First-principles data

r2SCAN-D4//ωB97X-D3(BJ) run on gas-phase dissociative electron attachment e⁻ + BMeCl2 → BCl2⁻ + CH3 (remark: not checked against measurements) finished: thermodynamic energy threshold E_thr at 0 K = 3.08 eV
ωB97M-V//ωB97X-D3(BJ) run on dissociative electron attachment to gas-phase FeO2 yielding O⁻ and FeO (remark: not checked against measurements; unsure, as CCSD(T) disagrees; a ground state's spin is unsure) finished: thermodynamic energy threshold E_thr at 0 K = 2.14 eV
PBE0-D3(BJ)//ωB97X-D3(BJ) run on the gas-phase dissociative electron attachment e⁻ + TiCpF → TiF⁻ + Cp (remark: not checked against measurements) finished: thermodynamic energy threshold E_thr at 0 K = 3.53 eV
B2GP-PLYP-D3(BJ)//ωB97X-D3(BJ) run on the gas-phase ion-pair formation e⁻ + GeHF2 → GeHF⁺ + F⁻ + e⁻ (remark: not checked against measurements) finished: thermodynamic energy threshold E_thr at 0 K = 10.18 eV
B2GP-PLYP-D3(BJ)//ωB97X-D3(BJ) run on gas-phase dissociative ionization e⁻ + Mo(NtBu)2Me2 → Mo(NtBu)2Me + CH3⁺ + 2 e⁻ (remark: not checked against measurements) finished: thermodynamic energy threshold E_thr at 0 K = 12.84 eV
PBE0-D3(BJ)//ωB97X-D3(BJ) run on the gas-phase dissociative electron attachment e⁻ + HNiPr2 → NiPr2⁻ + H, parent molecule: diisopropylamine (remark: not checked against measurements) finished: thermodynamic energy threshold E_thr at 0 K = 3.18 eV
r2SCAN-D4//ωB97X-D3(BJ) run on dissociative ionization of gaseous AlH(NH3) into Al(NH3) + H⁺ + 2 e⁻ by electron impact (remark: not checked against measurements; a structure keeps a stray imaginary mode) finished: thermodynamic energy threshold E_thr at 0 K = 16.55 eV
ωB97M-V//ωB97X-D3(BJ) run on gas-phase dissociative ionization e⁻ + CF3COMe → CF3⁺ + CH3CO + 2 e⁻, parent molecule: 1,1,1-trifluoroacetone finished: thermodynamic energy threshold E_thr at 0 K = 12.56 eV